Calculated properties

trigonal NaLiZnSe2 [P3m1, No. 156]
functional: r2SCAN+D3(BJ)
remark: doubtful: it includes the strain energy of another functional's geometry
heat of formation: -1.17 eV per atom

SrMgO4 [C2]
functional: TASK
optical absorption threshold at 10 per micron: 5.086 eV
reflectance R at λ = 589 nm: 6.308 %
refractive index n (λ = 589 nm): 1.671
Im(ñ) at 589 nm: 0.000
refractive index n (λ = 193 nm): 1.637
Im(ñ) at 193 nm: 0.125

cubic ordered FeIr2In0.75Ga0.25 [Pm-3m, No. 221]
functional: PBEsol
heat of formation: 0.00 eV per atom

tetragonal MgZnSiAl2 [I4mm, No. 107], +3% uniaxial strain along [110]
functional: SevenNet-0 (machine-learned potential)
atomic volume: 18.1 Å^3/atom

In3Al2As3Sb2 [Imm2]
functional: PBEsol
median energy of optical excitations: 3.383 eV

TiRhPdGa [F-43m]
functional: PBEsol
heat of formation: -0.73 eV per atom

MgZnS2 [Pmc21], -2.4% uniaxial strain along [010]
functional: HSE06
longest S–neighbour distance in the first coordination sphere: 2.448 Å
average Poisson strain: 0.808 %

trigonal MgSnBr6 [P312, No. 149]
functional: WC
reciprocal of the direction-averaged inverse hole effective mass: 0.486 m0